| compound | case | functional | remark | intrinsic activation barrier (referenced to the adsorbed reactants) [eV] | ETS (relative to separated reactants) [eV] | reverse activation energy relative to the adsorbed products [eV] | max(E_later − E_earlier) over all pairs of states on the reaction pathway, desorption included [eV] |
|---|---|---|---|---|---|---|---|
| (101) surface of α-cristobalite SiO2 with 4.9 fluorine atoms per square nanometer | etch step (*O)SiF3 + CHF3(g) → *OCHF2 + SiF4(g) (CHF3 breaking the last Si-O back bond; once the site has reacted with 2 HF), 1.63 nm² surface cell | HSE06-D3(BJ)//r2SCAN+rVV10 with a CCSD(T) cluster correction | r2SCAN+rVV10 missed its lab check on barriers | 2.85 | 2.70 | 2.92 | 2.85 |